First-principles data

| Compound | Space group | expt. | Theory | Formation energy from the elements [eV atom⁻¹] |
|---|---|---|---|---|
| NiTiO3 | C2/m | NiTiO3 (R-3): formation enthalpy = -1202.4 kJ/mol (298 K) | DFT-r2SCAN | -2.38 |
| N6 Ru3 Zr10 | I4/mmm | - | DFT-r2SCAN | -1.46 |
| Sc1 Se3 | P4/ncc | - | rev-vdW-DF2 | -1.06 |
| Co2 Fe2 N1 O3 | Cmm2 | - | DFT-r2SCAN | -0.92 |
| Ni3 Pt2 | P-1 | - | DFT-r2SCAN | -0.08 |
| In1 O3 Sc1 | R-3 | - | DFT-HSE06 | -2.65 |
| Mg15 O16 Sr1 | Im-3m | - | DFT-r2SCAN | -2.89 |
| Al2 Se5 Zn2 | P2_1 | - | HSEsol | -0.90 |
| Ca2 Ge4 Zr3 | P2_1/c | - | DFT-PBEsol | -0.78 |
| Hf15 N28 Y12 | R3m | - | DFT-r2SCAN | -1.95 |
| Al2 Ir1 | I4/mmm | - | DFT-r2SCAN | -0.76 |
| Cu2 La2 Se1 Te3 | P2_1 | - | r2SCAN+rVV10 | -1.28 |
| C3 Sc2 Zr2 | C2/m | - | DFT-r2SCAN | -0.80 |
| Be1 Ca7 Mn8 O48 Te8 | P1 | - | r2SCAN+U | -1.97 |
| Cd4(OH)S3Cl | P21/m | - | r2SCAN+rVV10 | -0.96 |
| Ac1 Ni2 Sb2 | P4mm | - | DFT-r2SCAN | -0.58 |
| Al1 Te2 Zr2 | I4/mmm | - | r2SCAN+rVV10 | -0.67 |
| Co1 Ir2 Ni2 Os1 Pt4 | P4mm | - | DFT-r2SCAN | -0.08 |
| O7 Ti1 V2 | C2/c | - | DFT-r2SCAN | -2.73 |
| Au1 Ti1 | P4/mmm | - | DFT-r2SCAN | -0.43 |
| As12 Mo1 Sb11 Te36 | Pm | - | r2SCAN+rVV10 | -0.05 |
| F6 Ga1 Li1 Pb1 | P-31c | - | PBE0 | -2.78 |
| Ba2 Be1 O3 | C2/m | - | DFT-r2SCAN | -2.78 |
| Ga1 Ge2 Mg2 P5 | C222_1 | - | DFT-r2SCAN | -0.41 |